Computed values

Q: What does r²SCAN+rVV10 give for (001)-oriented polar orthorhombic Hf0.5Zr0.5O2 (space group Pca2_1) between short-circuited oxygen-terminated IrO2(100) electrodes (8 cation planes thick, ordered alloy, rutile IrO2 strained to fit the film, abrupt single-domain model, polarization counted from cubic fluorite, with 1/2 O removed for each outermost cation at its top interface, polarized away from the top interface, at the interface that the polarization points toward) (remark: not checked against measurements; the film reconstructed here)?
A: The density of atomic contacts across the interface between film-side Zr and electrode-side Ir is 7.6 per nm², the smallest interatomic separation between film-side Zr and electrode-side Ir is 2.91 Å and the interatomic distance averaged over Zr(film)···Ir(electrode) contacts is 3.22 Å.